DFT results

Calculations on the (101̄) surface of Y₆RuSe₅ (C2/m) with r²SCAN yield a work function of 2.93 eV. With Boltzmann equation in PET-OMat, on a structure that the potential relaxed and DFT didn't, we obtain for Ba2SrY2Cu2PtO10 (C2/m) (temperature: 300) (remark: without scattering by spins) a lattice thermal conductivity along b at 300 K by the Boltzmann equation in a learned potential of 2.78 W/(m K) and a lattice thermal conductivity along c at 300 K by the Boltzmann equation in a learned potential of 2.58 W/(m K). Calculations on spinel ZnCr₂S₄ with time-dependent r²SCAN yield a main peak of electron energy loss by TDDFT of 21.4 eV. Calculations on YCu2Te3 (C2/m) with HSE yield a calculated band gap of 0.00 eV. Calculations on La₄Se₇S (P1) with Boltzmann equation in r²SCAN yield a share of the lattice thermal conductivity that is tunnelling between modes at 300 K by the Boltzmann equation in r2SCAN of 9.76 %, a ratio of the best direction's lattice thermal conductivity to the worst's at 300 K by the Boltzmann equation in r2SCAN of 1.17, a lattice thermal conductivity in r2SCAN at 300 K in the worst direction of 1.69 W/(m K), a mean width of the phonons, as a share of their frequency, at 300 K by the Boltzmann equation in r2SCAN of 1.72 % and a mean lattice thermal conductivity at 300 K by the Boltzmann equation in r2SCAN of 1.86 W/(m K). Calculations on Tm3Sb (P42/n) with r²SCAN, for the best-conducting or the mean polarisation (remark: above a zero of ε1 at 2.37 eV that is too damped to count) yield an energy of the lowest plasmon for the best-conducting or the mean polarisation of 14.57 eV. Calculations on Y₅HfN₅ (C2/m) with r²SCAN yield a volume of 15.4 Å³/atom. Calculations on L12 LaPd₃ with r²SCAN yield a phonon-limited resistivity at 300 K along the best direction of 7.88 μΩ cm. With r²SCAN, we obtain for K₂PdC₂ (P3̄m1) a mean electron effective mass of 0.43 m_e. Calculations on Hf₆NiSn₂ (P6̄2m) with the Boltzmann equation for a metal (r²SCAN, scaled by Ziman's formula, with PBEsol's spin-orbit correction) yield a phonon-limited resistivity at 77 K by Ziman's formula in r2SCAN, with any correction for spin-orbit coupling of 9.05 μΩ cm. Calculations on Li₄Fe₂Si₃O₁₀ (C2/c) with r²SCAN+U yield a shear modulus of 45 GPa and a Young's modulus of 114 GPa. Calculations on Ba4Pt3O9 (P1) with r²SCAN yield a formation energy of -1.93 eV/atom. With r²SCAN, we obtain for Y₂TiN₃ (Immm) a volume of 12.8 Å³/atom. Calculations on Ho₃Pt₇Ge₄ (C2/m) with r²SCAN yield a bulk modulus of 157 GPa. Calculations on NaCl-type MgSe with r²SCAN+rVV10 yield a density of 4.23 g/cm³, an energy above competing phases of -720 meV/atom and a cohesive energy of 3.73 eV/atom. Experiment gives it a density of 4.21 g/cm³ (rock salt). Experiment gives MgSe (phase not stated) a cohesive energy of 662 kJ/mol (heats of formation). With r²SCAN, we obtain for the (011̄3) surface of Pr₂SeS₂ (P3̄m1) a surface energy of 0.60 J/m2. With r²SCAN, we obtain for the (100) surface of La3Ga5O12 (Ia-3d) a surface energy of 1.39 J/m2. With DD-r²SCANH with spin-orbit coupling, we obtain for CdAsP (Pna2₁) an excess of the least direct gap over the band gap by DD-r2SCANH of 0.14 eV. Calculations on SrAgBi (P6₃/mmc) with r²SCAN, with independent particles yield a film's extinction coefficient k at 248 nm of 1.97 and a film's refractive index n at 248 nm of 1.59. Calculations on the (102̄) surface of SrMgCrF₇ (P2₁/c) with r²SCAN+U yield a surface energy of 0.56 J/m2. With HSE06+D3, we obtain for chalcopyrite MgSiAs₂ a volume of 22.4 Å³/atom. With r²SCAN, we obtain for the (110) surface of Ho3OsO7 (C2221) (remark: may be polar) a surface energy of 1.34 J/m2. Calculations on the (130) surface of NiCuAl (Cmcm) (spin-paired calculation) with r²SCAN yield a work function of 4.39 eV. Calculations on YRhO3 (Pnma) with r²SCAN yield a density-of-states mass of the electrons of 6.32 mₑ, a density-of-states mass of the holes of 2.57 mₑ, an electrons' least distance to the next band, among the states near their edge of 0.00 eV, an electron mass in the lightest direction of 1.90 mₑ, a distance from the electrons' edge to the other spin's of 0.00 eV and an electrons' distance to the next band at their edge of 0.02 eV.